r²SCAN run on tetragonal Ir2WAl (P4/mmm) finished: iridium 5d occupation number per atom = 8.0, normalized first moment of the occupied Ir 5d projected density of states about EF = -3.87 eV, tungsten 5d occupation number per atom = 4.9, normalized first moment of the occupied W 5d projected density of states about EF = -3.52 eV, aluminum 3p occupation number per atom = 2.3, normalized first moment of the occupied Al 3p projected density of states about EF = -5.27 eV
r²SCAN run on orthorhombic RuSbTe (Pmn2_1) finished: ruthenium 4d occupation number per atom = 7.6, normalized first moment of the occupied Ru 4d projected density of states about EF = -2.19 eV, antimony 5s occupation number per atom = 1.7, normalized first moment of the occupied Sb 5s projected density of states about EF = -9.34 eV, antimony 5p occupation number per atom = 3.1, normalized first moment of the occupied Sb 5p projected density of states about EF = -3.15 eV
r²SCAN run on tetragonal BaCu2As2 (P4/mmm) finished: arsenic 4p occupation number per atom = 4.2, normalized first moment of the occupied As 4p projected density of states about EF = -3.66 eV
r²SCAN run on monoclinic RbHP2O6 (C2/c) finished: rubidium 4p occupation number per atom = 6.0, occupied Rb 4p band center relative to the valence band maximum = -7.58 eV, hydrogen 1s occupation number per atom = 0.4, occupied H 1s band center relative to the valence band maximum = -7.85 eV, phosphorus 3p occupation number per atom = 1.2, occupied P 3p band center relative to the valence band maximum = -5.45 eV
r²SCAN run on Tl2Mn2TiS6 (C2/m) finished: thallium 6s occupation number per atom = 1.8, normalized first moment of the occupied Tl 6s projected density of states about EF = -5.13 eV, thallium 6p occupation number per atom = 1.0, manganese 3d occupation number per atom = 5.2, normalized first moment of the occupied Mn 3d projected density of states about EF = -3.57 eV, titanium 3d occupation number per atom = 2.5
r2SCAN+U+rVV10 run on Na2HgMnI6 (R3) finished: mercury 5d occupation number per atom = 10, occupied Hg 5d band center relative to the valence band maximum = -5.96 eV, manganese 3d occupation number per atom = 5.3, occupied Mn 3d band center relative to the valence band maximum = -3.66 eV, iodine 5p occupation number per atom = 5.6, occupied I 5p band center relative to the valence band maximum = -1.41 eV
r2SCAN+rVV10 run on Li6GeI8 (Fm-3m) finished: germanium 4s occupation number per atom = 2.0, occupied Ge 4s band center relative to the valence band maximum = -6.31 eV, germanium 4p occupation number per atom = 1.9, iodine 5p occupation number per atom = 5.5, occupied I 5p band center relative to the valence band maximum = -2.01 eV
r²SCAN run on rhombohedral BaPt3In4 (R-3m) finished: indium 5p occupation number per atom = 1.9, normalized first moment of the occupied In 5p projected density of states about EF = -3.42 eV
r²SCAN run on Mg2Rh5SiP2 (P4/mbm) finished: rhodium 4d occupation number per atom = 8.4, normalized first moment of the occupied Rh 4d projected density of states about EF = -3.36 eV, silicon 3p occupation number per atom = 2.9, normalized first moment of the occupied Si 3p projected density of states about EF = -4.18 eV, phosphorus 3p occupation number per atom = 3.6, normalized first moment of the occupied P 3p projected density of states about EF = -6.15 eV
r²SCAN run on orthorhombic Y2IrAgAl4 (Amm2) finished: yttrium 4d occupation number per atom = 2.1, normalized first moment of the occupied Y 4d projected density of states about EF = -2.25 eV, iridium 5d occupation number per atom = 8.2, normalized first moment of the occupied Ir 5d projected density of states about EF = -2.90 eV, silver 4d occupation number per atom = 9.6, normalized first moment of the occupied Ag 4d projected density of states about EF = -6.06 eV
r²SCAN run on hexagonal HfPdGa (P-62m) finished: hafnium 5d occupation number per atom = 2.9, normalized first moment of the occupied Hf 5d projected density of states about EF = -2.83 eV, palladium 4d occupation number per atom = 9.1, normalized first moment of the occupied Pd 4d projected density of states about EF = -4.36 eV, gallium 4s occupation number per atom = 1.1, normalized first moment of the occupied Ga 4s projected density of states about EF = -7.16 eV
r2SCAN+rVV10 run on rhombohedral AuCrTe2 (R-3m) finished: gold 5d occupation number per atom = 9.7, occupied Au 5d band center relative to the valence band maximum = -3.88 eV, chromium 3d occupation number per atom = 4.9, occupied Cr 3d band center relative to the valence band maximum = -2.81 eV, tellurium 5s occupation number per atom = 1.8, occupied Te 5s band center relative to the valence band maximum = -12.01 eV
r²SCAN run on cubic Ru2AlSb (Fm-3m) finished: antimony 5p occupation number per atom = 2.9, normalized first moment of the occupied Sb 5p projected density of states about EF = -5.97 eV
r²SCAN run on monoclinic Fe6NiGe (C2/m) finished: iron 3d occupation number per atom = 6.8, normalized first moment of the occupied Fe 3d projected density of states about EF = -2.87 eV, nickel 3d occupation number per atom = 8.7, normalized first moment of the occupied Ni 3d projected density of states about EF = -3.22 eV, germanium 4s occupation number per atom = 1.5, normalized first moment of the occupied Ge 4s projected density of states about EF = -10.14 eV
r2SCAN+rVV10 run on tetragonal MgBeSn2As4 (I-4) finished: tin 5s occupation number per atom = 1.3, occupied Sn 5s band center relative to the valence band maximum = -7.78 eV, tin 5p occupation number per atom = 2.2, arsenic 4s occupation number per atom = 1.6, occupied As 4s band center relative to the valence band maximum = -10.68 eV, arsenic 4p occupation number per atom = 3.9
r²SCAN run on tetragonal La2Au3GaGe4 (P-4m2) finished: gallium 4s occupation number per atom = 1.2, normalized first moment of the occupied Ga 4s projected density of states about EF = -6.62 eV, gallium 4p occupation number per atom = 2.0, normalized first moment of the occupied Ga 4p projected density of states about EF = -4.62 eV, germanium 4s occupation number per atom = 1.5, normalized first moment of the occupied Ge 4s projected density of states about EF = -8.95 eV
r²SCAN run on cubic Ca6Mg2P (Fm-3m) finished: phosphorus 3p occupation number per atom = 5.1, normalized first moment of the occupied P 3p projected density of states about EF = -2.80 eV
r²SCAN run on orthorhombic Y5ScRu6 (Immm) finished: yttrium 4d occupation number per atom = 2.1, normalized first moment of the occupied Y 4d projected density of states about EF = -1.83 eV, scandium 3d occupation number per atom = 1.7, normalized first moment of the occupied Sc 3d projected density of states about EF = -1.58 eV, ruthenium 4d occupation number per atom = 7.5, normalized first moment of the occupied Ru 4d projected density of states about EF = -1.43 eV
r²SCAN run on rhombohedral Cu3Co3Se8 (R-3m) finished: copper 3d occupation number per atom = 9.6, normalized first moment of the occupied Cu 3d projected density of states about EF = -3.01 eV, cobalt 3d occupation number per atom = 7.7, normalized first moment of the occupied Co 3d projected density of states about EF = -1.85 eV, selenium 4p occupation number per atom = 4.5, normalized first moment of the occupied Se 4p projected density of states about EF = -3.71 eV
r²SCAN run on Ti8AuSn2 (C2/m) finished: titanium 3d occupation number per atom = 2.9, normalized first moment of the occupied Ti 3d projected density of states about EF = -1.24 eV, gold 5d occupation number per atom = 9.5, normalized first moment of the occupied Au 5d projected density of states about EF = -5.35 eV, tin 5s occupation number per atom = 1.4, normalized first moment of the occupied Sn 5s projected density of states about EF = -8.13 eV
r²SCAN run on monoclinic Ca3NiSi3 (C2/m) finished: nickel 3d occupation number per atom = 8.9, normalized first moment of the occupied Ni 3d projected density of states about EF = -2.00 eV, silicon 3p occupation number per atom = 3.6, normalized first moment of the occupied Si 3p projected density of states about EF = -2.43 eV
r2SCAN+U+rVV10 run on monoclinic RbTlCoI4 (P2_1/m) finished: rubidium 4p occupation number per atom = 6.0, occupied Rb 4p band center relative to the valence band maximum = -9.90 eV, thallium 6s occupation number per atom = 2.0, occupied Tl 6s band center relative to the valence band maximum = -3.87 eV, thallium 6p occupation number per atom = 0.9, cobalt 3d occupation number per atom = 7.4
r²SCAN run on orthorhombic MoFe14Si (Cmmm) finished: molybdenum 4d occupation number per atom = 5.4, normalized first moment of the occupied Mo 4d projected density of states about EF = -3.34 eV, iron 3d occupation number per atom = 6.8, normalized first moment of the occupied Fe 3d projected density of states about EF = -2.45 eV, silicon 3p occupation number per atom = 3.3, normalized first moment of the occupied Si 3p projected density of states about EF = -4.57 eV
r2SCAN+rVV10 run on orthorhombic Rb2GdCl5 (Pnma) finished: rubidium 4p occupation number per atom = 6.0, occupied Rb 4p band center relative to the valence band maximum = -8.18 eV, gadolinium 5d occupation number per atom = 1.6, gadolinium 4f occupation number per atom = 7.1, occupied Gd 4f band center relative to the valence band maximum = -3.15 eV, chlorine 3p occupation number per atom = 5.6